Compound; Case; Method; Remark; Reaction barrier measured from the adsorbed reactant [eV]
reaction Ru(chd)(CO)3* → Ru(cyclo[CH2CHCHCHCHCH])(CO)3* + H* on Al-terminated RuAl(100) precovered with 1.9 CH3CH(CH2)CH3 per nm²; 1.61 nm² cell, chd: 1,3-cyclohexadiene; optB88-vdW//rev-vdW-DF2; the same calculation in rev-vdW-DF2 missed its lab check on clean surfaces' barriers; 1.23